According to transition-state theory on r2SCAN+rVV10 (no better than guessing on published processes), the initial uptake of MoOF4 after the inhibitor butanethiol (100 Pa; a layer with a one-molecule gap in each cell wherever it stays) on bare (100) face of TiN vs. amorphous SiO2 with 4.1 OH per nm² (precursor pressure of 10 Pa) (remark: this method missed its lab check on sticking probabilities; first steps on ideal surfaces, not a film's selectivity; one patch of a glass that a learned potential made; the slab has a lower form; this approach missed its lab check on selectivity; uptake on TiN(100) is rough) has a base-10 logarithm of the TiN(100)-to-SiO2 uptake rate ratio at 250 °C of 0.0.